Compound	Space group	Theory	Electron band mass [m₀]
HgPb<sub>5</sub>Se<sub>3</sub>Te<sub>3</sub>	P3m1	DFT-PBEsol	0.16